Simulation summary

Within LAK on r²SCAN geometries, an In atom (bonded to 5 O and 1 H; to 5 O without the defect; 2.29 Å from the defect) at an O vacancy holding one H (charge -1; as H on metal; the missing O was bonded to 2 In and 1 Ga; nearest metals Zn at 1.6 Å, Ga at 1.7 Å, In at 2.3 Å, In at 2.5 Å and In at 3.7 Å) in amorphous In-Ga-Zn oxide (In:Ga:Zn = 1:2:1) (remark: such values missed their lab check, which had only other elements; a learned potential made the glass; metals trap two of the electrons, and in HSE06 such forms are almost never as stable as charge +1) is found to have a quadrupole coupling C_Q of ¹¹⁵In of 230 MHz.
An O atom (bonded to 1 H at 0.97 Å, 2 Hf at 2.17 to 2.27 Å and 1 Zn at 2.22 Å; bonded to the added H; 1.2 Å into the amorphous HfO2 from the interface) at an O vacancy with added H (charge +1; 0.4 Å into the amorphous HfO2 from the interface) in a stack of amorphous HfO2 film on amorphous In3GaZn2O8 was studied in r²SCAN ΔSCF on HSE06 geometries (remark: atoms' shifts narrowly missed their lab check; one small model of the interface; atoms move off their sites; the passivant doesn't stay bonded at the defect), where its core-level O 1s binding-energy shift (relative to the mean line inside the amorphous HfO2 without the defect) equals 1.45 eV.
The recoil ejection of F from the surface of clean TiN(100) after replacing N with 3 F at 5.6 nm⁻² (F atom 2.81 Å below the topmost atom, with 3 F-Ti bonds to the surface, recoil along the outward surface normal, 0.71 nm² cell, 0 K) was studied in r²SCAN molecular dynamics (remark: not checked against measurements; from the kinematics of one elastic head-on hit from behind, so not a sputtering threshold), where its minimum He ion energy to give the threshold recoil equals 18.4 eV, its minimum Ne ion energy to give the threshold recoil equals 10.6 eV, its minimum Ar ion energy to give the threshold recoil equals 12.1 eV, its minimum Kr ion energy to give the threshold recoil equals 17.6 eV, its minimum Xe ion energy to give the threshold recoil equals 24.0 eV and its minimum electron energy to give the threshold recoil equals 84.8 keV.
Within r²SCAN+rVV10, one He atom in a-Na2Si2O5 (at one cell's bottleneck, in a ring of 4 Na, 1 Si and 5 O atoms, centred 1.21 Å from the nearest atom of the undisturbed glass, closest contact He to Na 1.92 Å) (remark: not checked against measurements; a learned potential made the glass; bonds of the glass change) is found to have a barrier to permeation (highest point of the easiest path through the glass, relative to the free gas) of 0.58 eV, a barrier to diffusion (highest point of the easiest path through the glass, relative to the lowest site) of 0.61 eV and a zero-point correction to the barrier to permeation of 0.05 eV.
Within RPBE on r²SCAN geometries, Cd diffusion by exchange with a vacancy in NbN (niobium nitride) (P-6m2, #187) (N-site substitutional–vacancy pair, vacancy also on the N site) (remark: not checked against measurements; a structure wasn't relaxed in its final electronic state) is found to have a solute-vacancy binding energy (positive if they attract) of 0.71 eV.
Within GGA-PBEsol, the band of the Si-N stretch of NH2 bonded to Si (3 modes per cell) at the reacting site before the step N-H* + SiMe3(NMe2) → N-SiMe3* + HNMe2 on Si(100)-(2×1), with one NH2 and one H on each dimer, and every NH2 on the same side of the row (1.2 nm² cell) (remark: not checked against measurements) is found to have an infrared intensity (per cell, field normal to the surface) of 30 km/mol.
Within RPBE ΔSCF on r²SCAN+rVV10 geometries, a C atom (bonded to N and 2 C; one of 2 alike) of intact adsorbed benzotriazole on clean CoSi2(111) surface with Si–Co–Si trilayer termination (coverage = 0.91/nm2) (remark: its lab check passed, but had no case like this) is found to have a core-level C 1s binding energy (from the Fermi level, calibrated to one measured line) of 285.98 eV.
the wet-etch reaction in which liquid water breaks the Si-Si bond of silicon modeled as a SiF3-SiH2OH cluster (+3 explicit H2O, pure H2O, associative) was studied in B3LYP-D4/C-PCM (remark: this method missed its lab check), where its Gibbs energy rise at 25 °C (between the two points that set ωB97M-V's barrier) equals 91.3 kJ/mol.
Within r²SCAN, Cd on Ga's site next to Mg on Ga's site in wurtzite GaN (P63mc) (in its lowest form at each charge) (remark: the pair may not be bound; not checked against measurements) is found to have a lowest principal value of the elastic dipole (positive if it expands the crystal) (charge -2, Fermi level at the valence band top) of 13.3 eV, a middle principal value of the elastic dipole (positive if it expands the crystal) (charge -2, Fermi level at the valence band top) of 13.6 eV and a highest principal value of the elastic dipole (positive if it expands the crystal) (charge -2, Fermi level at the valence band top) of 17.0 eV.
Diffusion of interstitial B in V (vanadium) (Im-3m, #229) was studied in r²SCAN+rVV10 on rescaled r²SCAN geometries (remark: the same calculation in r2SCAN missed its lab check on diffusivities; run without spin, though r2SCAN would give the crystal moments), where its migration barrier for diffusion in three dimensions (without zero-point energy) equals 0.55 eV and its migration barrier for diffusion in three dimensions (with zero-point energy from r2SCAN) equals 0.52 eV.
the gas-phase reaction Hf(MeCp)2(CH3)2 + HOSiH2OSiH2OH → Hf(OSiH2OSiH2OH)(MeCp)2(CH3) + CH4 (path: direct proton transfer from the second OH; second reactant: a molecular model of a pair of neighbouring silanols; surface modeled: silica) was studied in r²SCAN-D4//ωB97X-D3(BJ) (remark: not checked against measurements), where its transition-state enthalpy at 298 K (relative to the separated reactants, singlet path, step 2 of 2) equals -135.2 kJ/mol.
an As dangling bond (backed by one As, one Ga and one In) near the interface of Al2O3 on As-terminated In0.5Ga0.5As(001) (1.3 Å into the In0.5Ga0.5As from interface 1, the upper As-terminated (001) face of In0.5Ga0.5As against Al2O3, total charge 0, reaction: As-H + HCl → As-Cl + H2) was studied in r²SCAN+rVV10 (remark: one path at one site in one model; not checked against measurements), where its reaction energy from separated reactants to separated products equals -0.19 eV.
A Zn atom (bonded to 5 O; to 4 O without the defect; 3.97 Å from the defect) at an O vacancy (charge +2; the missing O was bonded to 2 Ga and 1 Zn; nearest metals Ga at 2.0 Å, Ga at 2.1 Å, Zn at 2.5 Å, Ga at 3.3 Å and Ga at 3.4 Å) in a-Ga-Zn-O (cation ratio Ga:Zn = 1:1) was studied in HSE06 on r²SCAN geometries (remark: such values missed their lab check; a learned potential made the glass), where its quadrupole coupling C_Q of ⁶⁷Zn equals -27.1 MHz.
Within harmonic transition-state theory on optB88-vdW//rev-vdW-DF2, AlI3* → AlI2* + I* on Br-precovered, Al-terminated Al3Ti(110) (8.6 Br/nm²) (lateral cell area: 1.4 nm²) (remark: the same calculation in rev-vdW-DF2 missed its lab check on clean surfaces' barriers; the layer has a lower arrangement that the search missed; the surface itself rearranges; counts from the reactant's rearranged layer; the top may be too high, as its layer is in a higher form than the reactant's; may include a further rebuilding of the surface; may be too fast, as any rise to the separated fragments isn't counted) is found to have a log10 of the reaction probability per collision from the gas (300 °C, if the layer doesn't block it) of -12.0.
The etch step *Al + *OH + HF(g) + HF(g) → *Al-F + HF(g) + H2O(g) (HF turning OH into H2O, with a second HF as the proton's relay) on hydroxylated α-Al2O3(0001), with 15.3 bridging OH per nm² (1.37 nm² cell) was studied in rev-vdW-DF2//r²SCAN+rVV10 (remark: not checked against measurements; a better way to the gas may need less; a surface atom is also pulled from its site), where its desorption energy of both gaseous products equals 1.99 eV.
A C atom (in C2H6NZr; bonded to 3 H and N; one of 2 alike) of the adsorbed product of the step O-H* + (O)2Zr(NMe2)2* → (O)3Zr(NMe2)* + HNMe2 (earlier: Zr(NMe2)4 binds at O-H and loses NMe2 as HNMe2, then the grafted group loses NMe2 as HNMe2 to another O-H) on (-111)-oriented monoclinic ZrO2 after surface hydroxylation (4.5 × 10¹⁴ OH/cm² in bridging sites) (coverage = 0.75/nm2) was studied in r²SCAN ΔSCF on r²SCAN+rVV10 geometries (remark: not checked against measurements; the product may have lower forms), where its core-level C 1s binding-energy shift (relative to C bonded to 3 H and N in gaseous Zr(NMe2)4, a mean over 8 such atoms) equals -0.86 eV, its initial-state part of the C 1s shift (relative to C bonded to 3 H and N in gaseous Zr(NMe2)4, a mean over 8 such atoms) equals -0.21 eV and its final-state (screening) part of the C 1s shift (relative to C bonded to 3 H and N in gaseous Zr(NMe2)4, a mean over 8 such atoms) equals -0.65 eV.